Compound	Space group	System	Theory	Remark	Result
(Ca, Ti) co-doped layered hexagonal AlN with 25% Ca and 25% Ti on the cation sites, layers held flat	-	relaxed lattice parameters and positions (zero stress), one Al24Ca12Ti12N48 SQS, no configurational averaging	r²SCAN+rVV10	the same calculation in HSE06 missed its lab check	calculated band gap (counting any defect levels) 0.81 eV
InGaZnO4 in the amorphous phase	-	O atom (neighbours Zn at 2.00 Å (which has 4 O), In at 2.10 Å (5 O), Ga at 2.16 Å (5 O), In at 2.19 Å (5 O); 2.13 Å from the defect) at an O vacancy holding one H (charge +1; as H on metal; the missing O was bonded to 1 In, 2 Ga and 1 Zn; nearest metals Ga at 1.8 Å, Zn at 2.1 Å, In at 2.3 Å, Ga at 2.3 Å and Ga at 3.4 Å)	LAK ΔSCF on r²SCAN geometries	not checked against measurements; a learned potential made the glass; without the cell's charged background, about 0.2 eV higher per unit of positive charge	core-level O 1s binding-energy shift (relative to its element's mean in the defect-free film) 0.53 eV
gas-phase dissociation PH2(OEt) → PH(OEt) + H	-	-	r²SCAN-D4//ωB97X-D3(BJ)	not checked against measurements	bond dissociation energy at 0 K 3.16 eV
gas-phase ion-pair dissociation e⁻ + ZrOCl2 → ZrOCl⁺ + Cl⁻ + e⁻	-	-	ωB97M-V//ωB97X-D3(BJ)	not checked against measurements	thermochemical threshold energy at 0 K 8.67 eV
Rh	No. 225	P interstitial defect (P_i), energetically favored site, phosphorus surrounded by 6 Rh, supplied by PH3 decomposition giving off H2	PBEsol on rescaled r²SCAN geometries	not checked against measurements	solution energy (without zero-point energy) 0.92 eV; solution energy (with zero-point energy from r2SCAN) 0.78 eV
gas-phase reaction HfCl3(NEtMe) → HfHCl3 + MeN=CHMe	-	-	transition-state theory on ωB97M(2)//PBE0-D3(BJ)	not checked against measurements; the saddle lies below the separated products	log10 of the high-pressure rate constant in s⁻¹ (200 °C) -6.9; log10 of the high-pressure rate constant in s⁻¹ (300 °C) -3.3; log10 of the high-pressure rate constant in s⁻¹ (400 °C) -0.9
the aqueous cleavage of the P-O bond of PH(O)(OCH2CH3)-OCH2CH3 by acid hydrolysis with H3O⁺	-	3 further explicit waters, etchant at 1 mol/L, associative path	ωB97M-V/C-PCM//B3LYP-D4	this method missed its lab check; a structure keeps a stray imaginary mode; probably too high, as the hydronium must stay beside the bond	Gibbs energy of the product complex relative to the separated reactants (25 °C) 20.9 kJ/mol
KIn4	No. 139	structure optimized with r2SCAN	hybrid DFT (HSE06)	-	product ρλ of resistivity and mean free path (constant mean free path, along a) 17.6 ×10⁻¹⁶ Ω m²; product ρλ of resistivity and mean free path (constant mean free path, along c) 68.0 ×10⁻¹⁶ Ω m²; product ρλ of resistivity and mean free path (constant mean free path, from the conductivity's mean over directions) 23.4 ×10⁻¹⁶ Ω m²